Simulation summary

- Sr2MgIr4Sb3 (space group C222, orthorhombic), Pt-for-Ir substitution (PtIr) (site 1 of 3), 1 out of 12: optB88-vdW (remark: doubtful: it includes the strain energy of another functional's geometry) substitution energy -0.55 eV
- Ti4AuC2As (space group P-6m2, hexagonal), Li-for-Au substitution (LiAu), 1 out of 4: PBEsol substitution energy 0.94 eV
- KHBrI (space group Pm, monoclinic), Cl-for-I substitution (ClI), 1 out of 8: HSE06 substitution energy -0.72 eV
- Hg2Zn5S6Te (space group R3m, rhombohedral), F-for-S substitution (FS) (site 2 of 6), 1 out of 18: HSE06 (remark: doubtful: it includes the strain energy of another functional's geometry) substitution energy -0.85 eV
- Ge6STe5 (space group P1, triclinic), As-for-Te substitution (AsTe) (site 4 of 5), 1 out of 10: HSE06 substitution energy 0.59 eV
- Ru4Zn2GaGe (space group P4/mmm), Al substituting for Ge, 1 in 4: rev-vdW-DF2 (remark: doubtful: it includes the strain energy of another functional's geometry) substitution energy -0.50 eV
- fluorite-type PtSn2, Nb-for-Pt substitution (NbPt), 1 out of 8: PET-OMat-S (machine-learned potential) substitution energy 2.05 eV
- ZrSSe (space group P63mc, hexagonal), Te-for-S substitution (TeS), 1 out of 8: HSE06+D3(BJ) (remark: doubtful: it includes the strain energy of another functional's geometry) substitution energy 1.42 eV
- Sc2Rh4Cu2B (space group I4/mmm, tetragonal), Ga-for-B substitution (GaB), 1 out of 4: SevenNet-l3i5 (machine-learned potential) substitution energy 1.21 eV
- CaC2-III, Si-for-C substitution (SiC) (4-fold site), 1 out of 48: PBEsol substitution energy 1.94 eV
- Co2B (space group I4/mcm), Ag substituting for Co, 1 in 16: HSE06 (remark: doubtful: the cell isn't fully relaxed) substitution energy 1.87 eV
- InGa4Al3N8 (space group Cm, monoclinic), B-for-Al substitution (BAl) (site 3 of 3), 1 out of 9: LDA (remark: doubtful: it includes the strain energy of another functional's geometry) substitution energy 2.20 eV
- Li3SrTa4O12 (space group Im-3, cubic), Au-for-Li substitution (AuLi), 1 out of 6: WC (remark: doubtful: it includes the strain energy of another functional's geometry) substitution energy 5.37 eV
- GaAl6P6Sb (space group Cm, monoclinic), In-for-Al substitution (InAl) (site 4 of 6), 1 out of 18: MS0 (remark: doubtful: it includes the strain energy of another functional's geometry) substitution energy 1.00 eV
- Rb2Sb2SSe3 (space group P1, triclinic), Bi-for-Se substitution (BiSe) (site 2 of 3), 1 out of 12: r²SCAN substitution energy 2.24 eV
- MgInAlTe4 (space group I-4, tetragonal), Hf-for-In substitution (HfIn), 1 out of 5: PBEsol substitution energy 0.64 eV
- Ru3Pt4NiAl4 (space group Cm, monoclinic), Cu-for-Pt substitution (CuPt) (next to 3 Al and 5 Ru), 1 out of 12: PET-OMAD-S (machine-learned potential) substitution energy 1.09 eV
- Ti3IrO (space group I4/mcm, tetragonal), In-for-Ir substitution (InIr), 1 out of 8: r2SCAN+rVV10 substitution energy 1.87 eV
- Li2BaCd2Ge2 (space group R-3m), Ga substituting for Ge, 1 in 8: PBEsol substitution energy 0.50 eV
- Zr2W2C3 (space group R-3m, rhombohedral), Mo-for-W substitution (MoW), 1 out of 8: PBEsol substitution energy -0.11 eV
- Nb5B2P (space group Fmmm, orthorhombic), C-for-P substitution (CP), 1 out of 4: HSE06 substitution energy 3.58 eV
- Ag3PS4 (space group Pmn21, orthorhombic), Mg-for-P substitution (MgP), 1 out of 4: MACE-MPA-0 (machine-learned potential) substitution energy 0.10 eV
- MnRu2As (space group Fm-3m), Fe substituting for Ru, 1 in 16: PBEsol substitution energy 0.04 eV
- rock-salt ZnO (space group Fm-3m, cubic), Zr-for-Zn substitution (ZrZn), 1 out of 27: r2SCAN+rVV10 substitution energy -1.44 eV
- Y5Ge3 (space group P63/mcm), Ga substituting for Ge, 1 in 12: r²SCAN substitution energy 0.80 eV
- Cd4Zn3S7 (space group Imm2, orthorhombic), As-for-S substitution (AsS) (site 4 of 7), 1 out of 14: PBEsol substitution energy 2.36 eV
- Ca2Cu3Ga2 (space group C2/m, monoclinic), Li-for-Ga substitution (LiGa), 1 out of 8: optB88-vdW (remark: doubtful: it includes the strain energy of another functional's geometry) substitution energy 0.81 eV
- Hf2PtS3Se3, Bi-for-Se substitution (BiSe) (site 1 of 3) in a sheet, 1 out of 9: LDA (remark: doubtful: it includes the strain energy of another functional's geometry) substitution energy 1.75 eV
- SrSc2FeO6 (space group R-3, rhombohedral), Co-for-Fe substitution (CoFe), 1 out of 4: r2SCAN+rVV10 (remark: doubtful: the cells may differ in a second way, such as a distortion that only some of them made, so their differences needn't come from the stated change) substitution energy 1.09 eV
- MgLa2Zn3In4 (space group C222, orthorhombic), Ag-for-In substitution (AgIn) (site 2 of 3), 1 out of 12: HSE06 substitution energy 0.38 eV
- AgHg2GaTe4 (space group I-42m, tetragonal), P-for-Te substitution (PTe), 1 out of 16: WC (remark: doubtful: it includes the strain energy of another functional's geometry) substitution energy 0.55 eV
- V6RhCu (space group Pm-3, cubic), Pt-for-Rh substitution (Pt(Rh)), 1 out of 4: HSE06 substitution energy -0.39 eV